(112) orthorhombic NaCdBi surface [Pnma] / r2SCAN+rVV10 / specific surface energy: 0.5 J/m2